Compound  Symmetry  System  Functional  Remark  Result
Sn4SiSe6  Cc, No. 9  -  HSE06 hybrid DFT  -  theoretical minimum direct energy gap 1.72 eV
SrInAs  P4/nmm, No. 129  -  r2SCAN+rVV10  -  mass density 5.09 g/cm3; decomposition energy (negative if stable) 70 meV/atom; cohesive energy (E_coh) 3.44 eV/atom; Fermi-level density of states 0.25 per eV per atom
α-CaAlF5  C2/c  -  r2SCAN meta-GGA  -  net spin moment 0.0 Bohr magnetons per atom
Sr3Co(CN)3  P6_3/m, No. 176  -  HSE06 hybrid DFT  -  theoretical minimum direct energy gap 2.03 eV
Zn3In2S6  R3  -  r2SCAN+rVV10 with the gap of HSE06, with independent particles  -  largest principal refractive index in the long-wavelength limit 2.35; Wemple–DiDomenico oscillator energy 6.4 eV
Bi4MnFe3O12  P1, No. 1  -  r2SCAN+U  -  Λ_50 (r2SCAN+U phonon BTE, 300 K) 47.5 nm; relative weight of four-phonon processes in the scattering of heat-conducting phonons at 300 K (r2SCAN+U Boltzmann transport) 14.0 %
Be2Si2AsP3  C2, No. 5  -  r2SCANh, of the electrons alone, at long wavelengths  -  n_max − n_min 0.026; index of refraction (n) 2.921
La3Nb8O24(20-1) surface  C2/m, No. 12  -  r2SCAN meta-GGA  -  specific surface energy 1.1 J/m2
Rh2TaGa(110) surface  Fm-3m, No. 225  -  DFT (PBEsol)  -  specific surface energy 1.7 J/m2
AlGeO3  P-31m, No. 162  -  an optimally tuned hybrid (PBE-based)  -  tuned fraction of short-range exact exchange 31.3 %; quadratic spread of the Wannier function used to tune the functional 0.85 Å²
Y3As2Te  P-3m1  -  linear response in r2SCAN  -  total EPC strength 0.16
ScGa(BO3)2  R-3  -  HSE06 hybrid DFT  -  theoretical minimum direct energy gap 6.68 eV; mass density 4.16 g/cm3; decomposition energy (negative if stable) 3 meV/atom
HfCuSiAs  P4/nmm, No. 129  -  r2SCAN meta-GGA  -  formation energy -0.6 eV/atom
Ba2TiOF6  Cc  element: O, hole: whole  r2SCAN, with a whole hole  -  first-inflection energy of the oxygen K absorption edge with a full 1s core hole 530.2 eV; O K-edge first-peak energy with a full core hole 530.7 eV; X-ray absorption cross section at the first maximum of the oxygen K edge in the full-core-hole approximation 1.130 Mb; energy of the strongest O K-edge peak (full core hole) 530.7 eV
In2Te2Se  Cc, No. 9  -  DD-r2SCANH with spin-orbit coupling  -  lowest direct band-to-band transition energy minus band gap in DD-r2SCANH 0.00 eV
Sn3WO6  C2/c, No. 15  -  TASK  -  theoretical E_g,dir^TASK − E_g,fund^TASK 0.00 eV
CuMgInTe3  Cm, No. 8  -  Boltzmann equation in r2SCAN+rVV10  -  relative coherence contribution to the lattice thermal conductivity at 300 K (BTE, r2SCAN) 0.69 %; κ_L,max/κ_L,min (r2SCAN+vdW, 300 K) 1.31; lattice thermal conductivity along the least conductive direction at 300 K (dispersion-corrected r2SCAN) 5.50 W/mK; r2SCAN+vdW average phonon linewidth-to-frequency ratio at 300 K 1.4 %; isotropic average of the lattice thermal conductivity tensor at 300 K (Boltzmann transport, r2SCAN meta-GGA) 6.19 W/mK
Zn2Ge2AsP3  C2, No. 5  -  r2SCAN meta-GGA  -  highest principal lattice thermal conductivity (LTC) at 300 K from an r2SCAN phonon BTE calculation 30.83 W/mK
Y4ZrSi3  P-31m  -  r2SCAN meta-GGA  -  site magnetic moment (max.) 0.08 μ_B; magnetization 0.01 T; magnitude of the spin polarisation of the Fermi-level density of states 9 %
Ga4Sb3P(331) surface  P-43m, No. 215  -  r2SCAN+rVV10  may be polar  specific surface energy 0.8 J/m2
MnP-type WP  -  -  DFT (PBEsol)  -  bulk elastic modulus 243 GPa
Al4GeS7  Pmn21  -  r2SCAN meta-GGA  -  optical permittivity ε_opt 4.64; lowest zone-center optical phonon frequency 26 cm^-1; highest Γ-point phonon frequency including LO–TO splitting 553 cm^-1; mean polar phonon frequency 110 cm^-1
Zr2Ni(110) surface  I4/mmm, No. 139  -  r2SCAN meta-GGA  -  specific surface energy 1.7 J/m2
Li2MgO2  P-3m1, No. 164  -  full matrix elements in PBEsol, on HSE06's bands  -  electron mobility calculated with full electron–phonon matrix elements 120 cm2/V·s
MgCdGe2P4  I-4  (116) surface  r2SCAN meta-GGA  -  specific surface energy 0.8 J/m2
Pd5BiSe2  I4/mmm, No. 139  -  phonons alone in PBEsol, at 300 K  -  electron mean free path at 300 K 3.7 nm
ZrOTe  P4/nmm, No. 129  -  HSE06 hybrid DFT  -  theoretical minimum direct energy gap 1.60 eV; theoretical band gap with SOC 1.10 eV; mass density 6.19 g/cm3; decomposition energy (negative if stable) 34 meV/atom
CdInSbTe  R3m, No. 160  -  r2SCAN meta-GGA  -  r2SCAN electronic dielectric constant 10.96
LuBiO3  R3c  (10-10) surface  r2SCAN meta-GGA  -  specific surface energy 1.0 J/m2
Te2SeO7(010) surface  Pmn2_1, No. 31  -  r2SCAN+rVV10  -  IP 8.4 eV
As2Se5(111) surface  Fdd2, No. 43  -  r2SCAN+rVV10  may be polar  specific surface energy 0.3 J/m2
layered hexagonal MgMoN2  -  -  PBEsol, with HSE06's band energies  -  hole momentum relaxation time 150 fs; c-axis hole mobility (tetragonal, trigonal or hexagonal crystal) 290 cm2/V·s; mobility of holes along the most favourable axis, computed using full matrix elements 750 cm2/V·s; abs(S) at n_h = 10¹⁸ cm⁻³ (same model) 340 μV K⁻¹; m*_DOS,h (HSE06 bands) 0.47 mₑ; basal-plane electron mobility (tetragonal, trigonal or hexagonal crystal) 260 cm2/V·s